Relaxed structures from a DFT study of these cases:
- a 2-atom Ag cluster on bare RuAl(110)
- a single Ag adatom on bare RuAl(110)
- a 3-atom Ag cluster on bare RuAl(110)
- a 4-atom Ag cluster on bare RuAl(110)
- a 5-atom Ag cluster on bare RuAl(110)
- a 6-atom Ag cluster on bare RuAl(110)

They can include metastable forms and reference structures, such as a clean host or a free molecule. Learned potentials proposed many of the starting structures, and made any amorphous part.

A slab (Ag6Al32Ru32, net moment 0.2 μB), relaxed in r2SCAN+rVV10 with the first 32 atoms held:
70
Lattice="11.9071 0 0 -5.9535 8.4196 0 0 0 24.8" pbc="T T F"
Al 1.488 0 2
Al 4.465 0 2
Al 7.442 0 2
Al 10.419 0 2
Ru 0 2.105 2
Ru 2.977 2.105 2
Ru 5.954 2.105 2
Ru 8.93 2.105 2
Al -1.488 4.21 2
Al 1.488 4.21 2
Al 4.465 4.21 2
Al 7.442 4.21 2
Ru -2.977 6.315 2
Ru 0 6.315 2
Ru 2.977 6.315 2
Ru 5.954 6.315 2
Ru 0 0 4.105
Ru 2.977 0 4.105
Ru 5.954 0 4.105
Ru 8.93 0 4.105
Al -1.488 2.105 4.105
Al 1.488 2.105 4.105
Al 4.465 2.105 4.105
Al 7.442 2.105 4.105
Ru -2.977 4.21 4.105
Ru 0 4.21 4.105
Ru 2.977 4.21 4.105
Ru 5.954 4.21 4.105
Al -4.465 6.315 4.105
Al -1.488 6.315 4.105
Al 1.488 6.315 4.105
Al 4.465 6.315 4.105
Al 4.465 0.003 6.221
Ru -0.015 2.112 6.189
Ru 2.952 2.103 6.18
Ru 5.978 2.103 6.18
Ru 8.945 2.111 6.189
Al -1.489 4.224 6.158
Al 1.49 4.218 6.201
Al 4.465 4.209 6.202
Al 7.44 4.218 6.201
Ru -2.982 6.32 6.214
Ru 0.005 6.32 6.214
Ru 2.979 6.316 6.216
Ru 5.952 6.316 6.216
Al -4.473 8.419 6.181
Al 1.497 8.419 6.181
Al 4.465 8.417 6.168
Al 4.465 2.063 8.151
Ru 2.889 0.018 8.341
Ru 6.041 0.018 8.341
Al 1.415 2.139 8.265
Al 7.516 2.139 8.265
Al 10.419 2.059 8.294
Ru -2.908 4.218 8.283
Ru -0.068 4.218 8.283
Ru 2.976 4.176 8.339
Ru 5.955 4.176 8.339
Al 1.498 6.263 8.327
Al 4.465 6.297 8.315
Al 7.432 6.263 8.326
Al -1.489 6.393 8.278
Ru 2.994 8.4 8.295
Ru 5.936 8.4 8.295
Ag 3.013 2.108 10.382
Ag 5.916 2.109 10.382
Ag 4.465 4.575 10.602
Ag -4.411 8.061 10.601
Ag -1.488 8.064 10.584
Ag 1.435 8.066 10.602

A slab (Ag6Al32Ru32), relaxed in RPBE with the first 32 atoms held:
70
Lattice="11.9071 0 0 -5.9535 8.4196 0 0 0 24.8" pbc="T T F"
Al 1.488 0 2
Al 4.465 0 2
Al 7.442 0 2
Al 10.419 0 2
Ru 0 2.105 2
Ru 2.977 2.105 2
Ru 5.954 2.105 2
Ru 8.93 2.105 2
Al -1.488 4.21 2
Al 1.488 4.21 2
Al 4.465 4.21 2
Al 7.442 4.21 2
Ru -2.977 6.315 2
Ru 0 6.315 2
Ru 2.977 6.315 2
Ru 5.954 6.315 2
Ru 0 0 4.105
Ru 2.977 0 4.105
Ru 5.954 0 4.105
Ru 8.93 0 4.105
Al -1.488 2.105 4.105
Al 1.488 2.105 4.105
Al 4.465 2.105 4.105
Al 7.442 2.105 4.105
Ru -2.977 4.21 4.105
Ru 0 4.21 4.105
Ru 2.977 4.21 4.105
Ru 5.954 4.21 4.105
Al -4.465 6.315 4.105
Al -1.488 6.315 4.105
Al 1.488 6.315 4.105
Al 4.465 6.315 4.105
Al 1.488 0 6.239
Al 7.442 0 6.239
Ru -0.012 2.111 6.231
Ru 2.959 2.101 6.233
Ru 5.971 2.101 6.233
Ru 8.943 2.11 6.23
Al -1.488 4.223 6.216
Al 4.465 8.418 6.222
Al 4.465 0.002 6.297
Al 1.495 4.216 6.255
Al 4.465 4.207 6.255
Al 7.436 4.216 6.255
Ru -2.982 6.322 6.257
Ru 0.006 6.322 6.258
Ru 2.979 6.315 6.259
Ru 5.952 6.315 6.259
Al 4.465 2.052 8.282
Al 1.425 2.141 8.364
Al 7.505 2.141 8.364
Al 10.419 2.067 8.394
Ru -2.92 4.217 8.366
Ru -0.057 4.217 8.366
Ru 2.991 4.183 8.441
Ru 5.94 4.183 8.441
Al 1.5 6.262 8.429
Al 4.465 6.314 8.413
Al 7.43 6.262 8.429
Al -1.488 6.386 8.382
Ru 2.982 8.407 8.375
Ru 5.949 8.407 8.375
Ru 2.884 0.011 8.472
Ru 6.046 0.011 8.472
Ag 2.961 2.129 10.587
Ag 5.968 2.13 10.587
Ag 4.465 4.673 10.788
Ag -4.466 7.984 10.791
Ag -1.488 7.999 10.78
Ag 1.489 7.986 10.792

A slab (Ag6Al32Ru32, net moment 0.2 μB), relaxed in r2SCAN+rVV10 with the first 32 atoms held:
70
Lattice="11.9071 0 0 -5.9535 8.4196 0 0 0 24.8" pbc="T T F"
Al 1.488 0 2
Al 4.465 0 2
Al 7.442 0 2
Al 10.419 0 2
Ru 0 2.105 2
Ru 2.977 2.105 2
Ru 5.954 2.105 2
Ru 8.93 2.105 2
Al -1.488 4.21 2
Al 1.488 4.21 2
Al 4.465 4.21 2
Al 7.442 4.21 2
Ru -2.977 6.315 2
Ru 0 6.315 2
Ru 2.977 6.315 2
Ru 5.954 6.315 2
Ru 0 0 4.105
Ru 2.977 0 4.105
Ru 5.954 0 4.105
Ru 8.93 0 4.105
Al -1.488 2.105 4.105
Al 1.488 2.105 4.105
Al 4.465 2.105 4.105
Al 7.442 2.105 4.105
Ru -2.977 4.21 4.105
Ru 0 4.21 4.105
Ru 2.977 4.21 4.105
Ru 5.954 4.21 4.105
Al -4.465 6.315 4.105
Al -1.488 6.315 4.105
Al 1.488 6.315 4.105
Al 4.465 6.315 4.105
Al 4.471 0.004 6.186
Al 7.439 0.01 6.171
Al 10.404 0.002 6.183
Ru 0.001 2.099 6.207
Ru 2.979 2.1 6.208
Ru 5.954 2.111 6.207
Ru 8.932 2.11 6.208
Al -1.483 4.206 6.186
Al 1.486 4.2 6.171
Al 4.45 4.208 6.183
Al 7.453 4.213 6.2
Ru -2.96 6.315 6.197
Ru 0.013 6.315 6.185
Ru 2.96 6.315 6.198
Ru 5.941 6.315 6.194
Al -4.454 8.416 6.2
Al 7.388 6.315 8.234
Ru 5.985 0.021 8.282
Ru 8.906 0.012 8.303
Ru 11.866 0.046 8.303
Al 1.515 2.077 8.31
Al 4.442 2.078 8.322
Al 7.468 2.132 8.31
Al 10.395 2.133 8.322
Ru -2.944 4.245 8.328
Ru 0.032 4.188 8.282
Ru 2.953 4.199 8.303
Ru 5.912 4.165 8.303
Al -1.408 6.314 8.264
Al 1.488 6.315 8.305
Al 4.443 6.315 8.253
Ru -2.943 8.385 8.328
Ag -2.966 6.315 10.37
Ag 4.515 4.842 10.525
Ag 4.515 7.788 10.525
Ag 1.394 0.246 10.574
Ag 7.348 3.965 10.574
Ag 6.505 6.315 11.708

A slab (Ag6Al32Ru32), relaxed in RPBE with the first 32 atoms held:
70
Lattice="11.9071 0 0 -5.9535 8.4196 0 0 0 24.8" pbc="T T F"
Al 1.488 0 2
Al 4.465 0 2
Al 7.442 0 2
Al 10.419 0 2
Ru 0 2.105 2
Ru 2.977 2.105 2
Ru 5.954 2.105 2
Ru 8.93 2.105 2
Al -1.488 4.21 2
Al 1.488 4.21 2
Al 4.465 4.21 2
Al 7.442 4.21 2
Ru -2.977 6.315 2
Ru 0 6.315 2
Ru 2.977 6.315 2
Ru 5.954 6.315 2
Ru 0 0 4.105
Ru 2.977 0 4.105
Ru 5.954 0 4.105
Ru 8.93 0 4.105
Al -1.488 2.105 4.105
Al 1.488 2.105 4.105
Al 4.465 2.105 4.105
Al 7.442 2.105 4.105
Ru -2.977 4.21 4.105
Ru 0 4.21 4.105
Ru 2.977 4.21 4.105
Ru 5.954 4.21 4.105
Al -4.465 6.315 4.105
Al -1.488 6.315 4.105
Al 1.488 6.315 4.105
Al 4.465 6.315 4.105
Al 4.467 0.004 6.237
Al 7.442 0.009 6.222
Al 10.409 0.002 6.24
Al -1.487 4.206 6.237
Al 1.488 4.201 6.222
Al 4.455 4.208 6.24
Ru -2.964 6.315 6.247
Ru 0.011 6.315 6.229
Ru 2.964 6.315 6.246
Ru 5.943 6.315 6.246
Ru 0 2.099 6.254
Ru 2.978 2.099 6.257
Ru 5.954 2.111 6.254
Ru 8.931 2.111 6.257
Al 7.449 4.214 6.258
Al -4.458 8.416 6.258
Ru 5.981 0.021 8.361
Ru 8.911 0.008 8.397
Ru 11.871 0.038 8.407
Al 1.512 2.081 8.423
Al 4.444 2.084 8.439
Al 7.465 2.129 8.423
Al 10.398 2.126 8.439
Ru -2.948 4.241 8.427
Ru 0.027 4.189 8.361
Ru 2.958 4.202 8.397
Ru 5.917 4.173 8.407
Al -1.417 6.315 8.371
Al 1.487 6.315 8.41
Al 4.449 6.315 8.383
Al 7.396 6.315 8.365
Ru -2.948 8.389 8.427
Ag -2.909 6.315 10.589
Ag 4.503 4.803 10.727
Ag 4.503 7.827 10.727
Ag 1.41 0.289 10.768
Ag 7.364 3.921 10.768
Ag 6.509 6.315 12.085
